GGA-PBEsol gives orthorhombic MoCo3(001) (#59) (thickness t = 8.8 Å) a work function φ of 4.50 eV. HISS predicts that hexagonal Mo3Ru2Ni(11-20) (#187) (thickness t = 5.4 Å) has a work function φ of 4.41 eV. HSE predicts that a (0001) film of NbCo3 (~14 Å thick, outermost Co replaced by Rh) has a work function φ of 5.29 eV. MVS predicts that Ni3Sn-type UPt3(10-10) (thickness t = 9.8 Å) (remark: doubtful) has a work function φ of 3.48 eV.